DFT results

| formula | space group | theory | result |
|---|---|---|---|
| Na2LaYF8 | I-4m2, #119 | r²SCAN shifted to the HSE06 gap | energy at which direct absorption first reaches 1 per micrometre 9.34 eV; calculated onset energy in excess of the band gap Eg 0.22 eV; energy at which direct absorption first reaches 10 per micrometre 9.55 eV; linear absorption coefficient (direct transitions, 589 nm) 0.00 per μm; limiting efficiency of a 0.5-micrometre-thick solar cell based on the direct absorption spectrum 0.0 % |
| TiTaB2 | Amm2 | r2SCAN | Ta NQCC (absolute value) 678 MHz; highest-frequency Ta NQR line 131 MHz |
| RbTlMoO4 | P21/m, #11 | r2SCAN | average Bader charge of Rb 0.88 e; average Bader charge of Tl 0.78 e; average Bader charge of Mo 2.66 e; average Bader charge of O -1.08 e |
| CsRb2NpBr8 | P2/m, #10 | r²SCAN+rVV10 | electronic density of states N(EF) with SO coupling 0.33 per eV per atom |
| CsCmNb2O7 | Pmc21, #26 | r2SCAN | electron effective mass along [001] 0.61 m0; me* along b 0.79 m0 |
| PaBrCl3 | C2/m | r²SCAN+rVV10 | absolute local spin moment on Pa including SOC 0.85 Bohr magnetons |
| Sc4TeS2 | Cmcm, #63 | r2SCAN | unscreened free-carrier plasma energy ħω_p 2.38 eV; unscreened plasma energy (minimum over polarisation directions) 1.83 eV; ħω of the lowest plasmon 18.03 eV; plasmonic figure of merit −ε′/ε″ at 633 nm 0.30; fraction of incident sunlight absorbed by an opaque specimen 45 %; visible light transmittance of a 10 nm film 38 % |
| rock-salt BaS | - | r²SCAN+rVV10 | electron occupation of the 5p subshell per barium atom 6.0; barycentre of the filled part of the Ba 5p band referenced to the valence band edge Ev -11.52 eV; electron occupation of the 3p subshell per sulfur atom 5.5; barycentre of the filled part of the S 3p band referenced to the valence band edge Ev -0.74 eV |
| Y2ScSb2 | P4/mbm, #127 | r²SCAN+rVV10 | logarithmic derivative of the magnetic moment with respect to volume 0.71; K 71.3 GPa |
| Sr5RhAg | P21/m, #11 | r2SCAN | resistivity × MFP, worst axis 65.4 ×10⁻¹⁶ Ω m² |
| MnNiPtAl | I-4m2 | r2SCAN | plasma energy ħω_p 6.44 eV; vF,rms 8.42 ×10⁵ m/s; interconnect figure of merit ρλ 10.2 ×10⁻¹⁶ Ω m²; ωp,min 5.39 eV; largest principal plasma frequency 8.14 eV; ρλ product along the best axis 6.01 ×10⁻¹⁶ Ω m² |
| Sr3Ag2In9 | Immm | r2SCAN | cell volume per atom 26 Å3/atom |